DFT results

1. SrCu3 (R-3m), (11-20) surface, 8.3 Å film: r²SCAN+D3(BJ) vacuum work function 3.40 eV
2. BiAlO3, (001) film, around 10 Å in thickness, indices relative to the ordered structure's axes: HISS+SOC calculated energy gap 3.01 eV